Computed values

At the DFT (PBE) level, Ni9 Pd1 Pt2 in P4/mmm shows a mass per unit volume of 11.65 g/cm³, a ⟨d$_{NN}$⟩ of 2.579 Å, a unit cell dimension a of 3.651 Å, a c-axis lattice parameter of 10.96 Å and an average nearest-neighbor distance at the 12-coordinate Pd site of 2.583 Å.